First-principles data

## α-AlF₃(011̄2) with one extra AlF₃ formula unit, reaction Al* + 3 F* + 3 H2O(g) → Al(OH)3(g) + 3 HF(g) at the added Al atom (originally bonded to 5 F), A = 1.92 nm² per surface cell
rev-vdW-DF2//r2SCAN+rVV10 results
remark: r2SCAN+rVV10 missed its lab check on which materials etch
energy change of the overall reaction per etched atom: 4.26 eV

## bulk ZrF4 (C2/c), etch reaction ZrF4(s) + iPrOH(g) → ZrF3(OiPr)(g) + HF(g)
HSE06-D3(BJ)//r2SCAN+rVV10 results
remark: only r2SCAN+rVV10 has a lab check's verdict
energy change of the overall reaction per etched atom: 2.57 eV

## fluorinated (110) face of rutile-phase SnO₂ carrying 9.3 fluorine atoms per square nanometer, reaction Sn* + 4 F* + NH3(g) → Sn vacancy + SnF4(NH3)(g) at a top Sn atom (originally bonded to 5 O and 1 F), A = 1.29 nm² per surface cell
RPBE//r2SCAN+rVV10 results
remark: not checked against measurements; sensitive to the slab's thickness
energy change of the overall reaction per etched atom: 1.74 eV

## MgF₂ (bulk) (P42/mnm), etch reaction MgF2(s) + 2 NMe3(g) → MgF2(NMe3)2(g)
r2SCAN+rVV10 results
energy change of the overall reaction per etched atom: 1.80 eV